DFT results

1. ferroelectric orthorhombic HfO2, La_Hf defect, charge +1, spin 1, about C1 symmetry, nucleus: O with 2 Hf at 2.02 to 2.13 Å, 1 O at 2.29 Å and 1 La at 2.49 Å, 2.29 Å from the atom with the most spin: PBEsol on HSE06 geometries (remark: a lower, rearranged state exists; the defect's images may have set the spin's place; the electron may be partly the host's own) isotropic hyperfine interaction with the oxygen-17 nucleus -14.1 MHz, ¹⁷O anisotropic HFCC A_aniso (A∥ = A_iso + 2A_aniso) -26.4 MHz, ¹⁷O nuclear quadrupole coupling e²Qq/h -5.11 MHz, N↑ − N↓ in the atom's Voronoi cell 0.344 electrons
2. rutile GeO2 in P42/mnm, Al on Ge's site next to Al on Ge's site, charge -1, spin 1/2, about Cs symmetry, nucleus: O with 1 Ge at 1.97 Å and 2 Al at 1.97 to 2.01 Å, with the most spin: PBEsol on HSE06 geometries isotropic hyperfine interaction with the oxygen-17 nucleus -17.2 MHz, ¹⁷O anisotropic HFCC A_aniso (A∥ = A_iso + 2A_aniso) -60.9 MHz, ¹⁷O nuclear quadrupole coupling e²Qq/h -2.73 MHz, N↑ − N↓ in the atom's Voronoi cell 0.409 electrons
3. HfSiO4 in I41/amd, P on Si's site next to interstitial H, charge -1, spin 1/2, about C1 symmetry, nucleus: O with 1 P at 1.73 Å and 2 Hf at 2.09 to 2.12 Å, 1.73 Å from the atom with the most spin: r2SCAN on HSE06 geometries (remark: this charge is never the stable one; in a test radical the isotropic part was over 25% off the all-electron value) isotropic hyperfine interaction with the oxygen-17 nucleus -76.8 MHz, ¹⁷O anisotropic HFCC A_aniso (A∥ = A_iso + 2A_aniso) -12.9 MHz
4. antiferrodistortive SrTiO3, Ag_Ti defect, charge 0, spin 1/2, about C1 symmetry, nucleus: O with 1 Ti at 1.85 Å, 1 Ag at 2.11 Å and 2 Sr at 2.58 to 2.64 Å, 2.11 Å from the atom with the most spin: PBEsol on HSE06 geometries (remark: this charge is never the stable one; some of the distortion may be the host's own) isotropic hyperfine interaction with the oxygen-17 nucleus -67.5 MHz, ¹⁷O anisotropic HFCC A_aniso (A∥ = A_iso + 2A_aniso) -28.1 MHz, ¹⁷O nuclear quadrupole coupling e²Qq/h -3.97 MHz, N↑ − N↓ in the atom's Voronoi cell 0.179 electrons
5. monoclinic ZrO2 in #14, Mo_Zr defect, charge +1, spin 1/2, about C1 symmetry, nucleus: O with 1 Mo at 1.88 Å and 2 Zr at 2.20 to 2.22 Å, 1.88 Å from the atom with the most spin: r2SCAN on HSE06 geometries (remark: in a test radical the isotropic part was over 25% off the all-electron value) isotropic hyperfine interaction with the oxygen-17 nucleus -0.23 MHz, ¹⁷O anisotropic HFCC A_aniso (A∥ = A_iso + 2A_aniso) -7.71 MHz
6. β-Ga2O3 in C2/m, Ca on Ga's site next to interstitial H, charge +1, spin 1/2, on the Ga site with 6 O at a mean 2.00 Å, about C1 symmetry, nucleus: O with 2 Ga at 1.90 to 2.07 Å and 1 Ca at 2.31 Å, with the most spin: DD-PBE0 on HSE06 geometries isotropic hyperfine interaction with the oxygen-17 nucleus -57.1 MHz, ¹⁷O anisotropic HFCC A_aniso (A∥ = A_iso + 2A_aniso) -127 MHz, ¹⁷O nuclear quadrupole coupling e²Qq/h -14.3 MHz, N↑ − N↓ in the atom's Voronoi cell 0.861 electrons
7. low quartz (SiO2), (B_Si + Hf_Si) complex, charge 0, spin 1/2, about C1 symmetry, nucleus: O with 1 B at 1.48 Å and 1 Hf at 2.03 Å, with the most spin: HSE06 hybrid DFT isotropic hyperfine interaction with the oxygen-17 nucleus -57.0 MHz, ¹⁷O anisotropic HFCC A_aniso (A∥ = A_iso + 2A_aniso) -90.1 MHz, ¹⁷O nuclear quadrupole coupling e²Qq/h -9.27 MHz, asymmetry parameter of the electric-field-gradient (EFG) tensor 0.58, N↑ − N↓ in the atom's Voronoi cell 0.572 electrons, site-projected net spin of s character (PAW sphere) 0.011 electrons
8. corundum (Al2O3), Sc_Al defect, charge -1, spin 1/2, about C1 symmetry, nucleus: O with 4 Al at 1.85 to 1.98 Å, 3.31 Å from the atom with the most spin: PBEsol on HSE06 geometries isotropic hyperfine interaction with the oxygen-17 nucleus -36.7 MHz, ¹⁷O anisotropic HFCC A_aniso (A∥ = A_iso + 2A_aniso) -0.71 MHz, ¹⁷O nuclear quadrupole coupling e²Qq/h 2.07 MHz, N↑ − N↓ in the atom's Voronoi cell 0.021 electrons
9. HfZrO4 in #7, (La_Hf + Mg_Hf) complex, polar orthorhombic phase, Hf and Zr in alternate (001) planes, charge 0, spin 1/2, about C1 symmetry, nucleus: O with 2 Hf at 2.08 to 2.14 Å, 1 O at 2.15 Å and 1 Zr at 2.22 Å, 2.15 Å from the atom with the most spin: DD-PBE0 on HSE06 geometries (remark: a lower, rearranged state exists) isotropic hyperfine interaction with the oxygen-17 nucleus -58.5 MHz, ¹⁷O anisotropic HFCC A_aniso (A∥ = A_iso + 2A_aniso) -60.0 MHz, ¹⁷O nuclear quadrupole coupling e²Qq/h -5.05 MHz, N↑ − N↓ in the atom's Voronoi cell 0.365 electrons
10. B1 MgO, (B_Mg + Ga_Mg) complex, charge +1, spin 1/2, about Cs symmetry, nucleus: O with 1 B at 1.53 Å and 5 Mg at 2.09 to 2.40 Å, 1.53 Å from the atom with the most spin, mean of 2 alike: r2SCAN on HSE06 geometries (remark: this charge is never the stable one; in a test radical the isotropic part was over 25% off the all-electron value) isotropic hyperfine interaction with the oxygen-17 nucleus -68.6 MHz, ¹⁷O anisotropic HFCC A_aniso (A∥ = A_iso + 2A_aniso) -6.12 MHz
11. cubic Y2O3, Sn_Y defect, charge -2, spin 1/2, on the Y site with 6 O at a mean 2.28 Å, about C3 symmetry, nucleus: O with 4 Y at 2.25 to 2.29 Å, 3.83 Å from the atom with the most spin, mean of 3 alike: PBEsol on HSE06 geometries (remark: this charge is never the stable one) isotropic hyperfine interaction with the oxygen-17 nucleus -9.22 MHz, ¹⁷O anisotropic HFCC A_aniso (A∥ = A_iso + 2A_aniso) -2.50 MHz, ¹⁷O nuclear quadrupole coupling e²Qq/h -0.81 MHz, N↑ − N↓ in the atom's Voronoi cell 0.045 electrons
12. hexagonal La2O3, (Hf_La + V_La) complex, charge +1, spin 1/2, about C1 symmetry, nucleus: O with 1 O at 1.33 Å and 2 La at 2.63 to 2.79 Å, part of the defect and with the most spin: PBEsol on HSE06 geometries (remark: a lower, rearranged state exists) isotropic hyperfine interaction with the oxygen-17 nucleus -17.6 MHz, ¹⁷O anisotropic HFCC A_aniso (A∥ = A_iso + 2A_aniso) -80.4 MHz, ¹⁷O nuclear quadrupole coupling e²Qq/h 15.0 MHz, N↑ − N↓ in the atom's Voronoi cell 0.484 electrons
13. wurtzite ZnO in #186, Ir_Zn defect, charge 0, spin 3/2, about C3v symmetry, nucleus: O with 3 Zn at 1.96 to 1.97 Å and 1 Ir at 2.13 Å, 2.13 Å from the atom with the most spin: HSE06 hybrid DFT isotropic hyperfine interaction with the oxygen-17 nucleus -17.2 MHz, ¹⁷O anisotropic HFCC A_aniso (A∥ = A_iso + 2A_aniso) -2.91 MHz, ¹⁷O nuclear quadrupole coupling e²Qq/h -1.55 MHz, asymmetry parameter of the electric-field-gradient (EFG) tensor 0.00, N↑ − N↓ in the atom's Voronoi cell 0.139 electrons, site-projected net spin of s character (PAW sphere) 0.006 electrons
14. wurtzite AlN, (O_N + O_N) complex, charge -1, spin 1/2, about C1 symmetry, nucleus: O with 3 Al at 1.79 to 1.85 Å, part of the defect, 3.8 Å from the atom with the most spin: PBEsol on HSE06 geometries (remark: this charge is never the stable one; rough, as it's sensitive to the k-mesh) isotropic hyperfine interaction with the oxygen-17 nucleus -13.6 MHz, ¹⁷O anisotropic HFCC A_aniso (A∥ = A_iso + 2A_aniso) -0.14 MHz